Calculations on BeZnSe2 (I-42d) with HSE06 yield a volume of 19.9 Å³/atom.
With r2SCAN, we obtain for BePd6Sc2 (Fm-3m) a bulk modulus of 157 GPa.
With r2SCAN, we obtain for Ba22Rb2Si8O39 (P2/m) a bulk modulus of 76 GPa.
With r²SCAN+rVV10, we obtain for InScS3 (P3m1) a volume of 23.4 Å³/atom.
With the study of doping limits (r²SCAN, against HSE06's band edges), we obtain for 3C-SiC (F-43m) a p-type doping limit above the valence-band top of -0.60 eV, a n-type doping limit below the conduction-band bottom of -2.34 eV and a lower doping limit of -2.34 eV.
With r²SCAN+rVV10, we obtain for Ac2Pb2O7 (P21) a density of 9.42 g/cm³, an energy above competing phases of 55 meV/atom and a cohesive energy of 5.39 eV/atom.
Calculations on half-Heusler SnPtTi (F-43m) with r2SCAN yield a net magnetic moment of 0.00 μB/atom.
Calculations on MgPbTeO6 (P42nm) with r²SCAN+rVV10 yield a formation energy of -1.59 eV/atom.
With r2SCAN, we obtain for a neutral Co-site vacancy (V(Co)) in RuCo2W (Cmcm) (under cobalt-rich conditions) a formation energy of 2.18 eV.
Calculations on Cu10Ni5BN (P3m1) with r2SCAN (remark: the magnetic order is undecided) yield a largest atomic moment of 0.88 μB, a magnetisation of 0.15 T, a size of the spin polarisation at Fermi level of 22 % and a lead of parallel spins over the best other order of -2 meV per magnetic atom.
With r2SCAN, we obtain for a H interstitial (H(i)) in CoWB (Pnma) a binding energy of one added H atom of -0.98 eV, a volume that one added H atom takes up of 2.2 Å³ and a change of the cell's net moment with one H atom added of 0.00 μB.
Calculations on a (112) slab of ZnTiGe (I4/mmm) (slab: large) with RPBE yield an adsorption energy of F by RPBE of -1.29 eV.
Calculations on CuI (P-3m1) with r2SCAN yield a net magnetic moment of 0.00 μB/atom.
With HSE06, we obtain for ordered LaGa0.5Al0.5O3 (R-3) a net magnetic moment of 0.00 μB/atom.
Calculations on ordered Li2SrGe0.8Si0.2O4 (P1) with HSE06 yield a calculated band gap of 5.95 eV.
With r2SCAN, we obtain for TiO(SO4)·H2O (P212121) a density of 2.73 g/cm³, an energy above competing phases of -9 meV/atom and a cohesive energy of 4.82 eV/atom. Experiment gives TiO(SO4)·H2O (P212121) a density of 2.71 g/cm³ (orthorhombic).
Calculations on Cu7HfMo3O16(CO4) (P1) with HSE06 yield a volume of 13.6 Å³/atom.
Calculations on a (110) slab of chalcopyrite SnMgAs2 (I-42d) with RPBE (remark: relaxed again to a volume 11% larger than its try's) yield an adsorption energy of O by RPBE of 0.17 eV, an adsorption energy of CO by RPBE of -0.26 eV and an adsorption energy of O less that of CO by RPBE of 0.43 eV.
With PET-MAD, we obtain for RhScGe (Pnma) (temperature: 1600) a difference between the largest and the smallest expansion along the cell's axes, from 300 K to 1600 K, in dynamics under a universal potential of 8.7 10⁻⁶/K.
With r²SCAN+rVV10, we obtain for AlNb3Si2Sb3 (Pmmn) a volume of 18.5 Å³/atom.
Calculations on ordered HfSe1.75S0.25 (P3m1) with HSE06 yield a calculated band gap of 1.19 eV.
With r²SCAN+rVV10, against HSE06's band edges, we obtain for a C substitutional on N (C(N)) in Cs2N3I (P4/mbm) a defect's donor level, below the conduction-band bottom of 4.81 eV, a defect's acceptor level, above the valence-band top of 2.10 eV, a defect's deepest level, from the nearer band edge of 2.10 eV, a peak energy of the acceptor's emission of 2.52 eV and a defect's classical barrier to capture of 2.38 eV.
With r2SCAN, we obtain for the (010) surface of ZrNb2C3 (Immm) an adsorption energy of whole NH3 in r2SCAN of -0.85 eV.
Calculations on a (10-1) slab of WNb12O33 (C2) with r2SCAN yield an ionization energy of 5.92 eV.
Calculations on Sn2Fe3Ge (P6/mmm) with PBEsol yield a shear modulus of 69 GPa and a Young's modulus of 177 GPa.
With r2SCAN, we obtain for Fe2MnB3 (Pmma) a density of 6.41 g/cm³, an energy above competing phases of 154 meV/atom, a cohesive energy of 5.38 eV/atom and a states at Fermi level of 0.45 per eV per atom.
With r2SCAN, we obtain for a (101) slab of Pd6PaNa (P4/mmm) a work function of 3.76 eV.
Calculations on SnCu2Br5 (I4/m) with r2SCAN yield a calculated band gap of 0.00 eV.
With r2SCAN, we obtain for Sc4Ge3 (I-43d) a density of 4.69 g/cm³, an energy above competing phases of -3 meV/atom, a cohesive energy of 4.89 eV/atom and a states at Fermi level of 0.11 per eV per atom.
With PBEsol, we obtain for a (20-21) slab of InZr2C MAX phase a surface energy of 1.95 J/m2.
Calculations on In2SeS2 (I41md) with DD-r²SCANH with spin-orbit coupling yield a calculated band gap of 3.45 eV.
Calculations on Ge11As9 (Pnnm) with r2SCAN yield a net magnetic moment of 0.00 μB/atom.